DFT results

formula & symmetry & system & theory & result \\
\hline
Ca4Mg2As2BiSb & Cm & ε = +1% along [001], all other strain components zero & HSE & computed E_gap 1.6 eV \\
ScAg5 & C2/m & -1% biaxial strain in the (010) plane & r²SCAN & distance from Ag to its farthest first-shell neighbor 2.988 Å; strain along the (010) plane normal 1.606 % \\